tetragonal Pt₂AgNi [P4/mmm] by EAM (force field) => volume 14 Å³/atom
CsCuCl3 [C2221], +1% biaxial strain in the (001) plane, other dimensions held by PBEsol => hole mass (harmonic mean over directions) 2.548 m_e, energy relative to the unstrained cell 0.308 meV/atom, mean in-plane stress, positive in tension 0.372 GPa
Mg2MoP2F [P-6m2] by PET-MAD-S 1.6 (machine-learned potential) => volume 17 Å³/atom
triclinic SnSiGeO₆ [P1], -4.5% biaxial strain in the (001) plane by PET-OMat-S (machine-learned potential) => energy relative to the unstrained cell 11.36 meV/atom, mean in-plane stress, positive in tension -2.825 GPa
SnWS2Se2 [P-6m2] by LDA => density of states within about 0.2 eV of the Fermi level 0.282 states/eV per atom
ordered Cd₀.₅Hg₀.₅Br₂, sheet, +1.6% uniaxial strain in its plane, at right angles to a shortest lattice vector by PBE+D3(BJ) => ionization potential 7.1 eV
monoclinic ordered W₀.₅Mo₀.₅Te₂ [C2/m], +1.5% uniaxial strain along [010] by rev-vdW-DF2 (remark: doubtful) => electron effective mass 0.49 m_e
tetragonal WHf₂C₃ [I4/mmm] by PBEsol => volume 11 Å³/atom
monoclinic Ni₃PtGe₄ [Pm] by PBEsol => volume 14 Å³/atom
CuZn2O3 [P3m1] by r2SCAN => volume 12 Å³/atom
trigonal SnVSe₄ [P3̄m1], -3.6% biaxial strain in the (0001) plane, other dimensions held by LDA => magnetic moment 0.1 μB/atom
trigonal ordered Ga₀.₂₅Al₀.₇₅N [P3m1] by SevenNet-0 (machine-learned potential) => formation energy -1.2 eV/atom